Within GW (G₀W₀@PBE), GaAl5P6 [P31m] is found to have a computed direct gap E_g,dir of 2.900 eV.
MgPb2SSe2 [Cmc21] was studied in r²SCANh, where its computed direct gap E_g,dir equals 1.843 eV.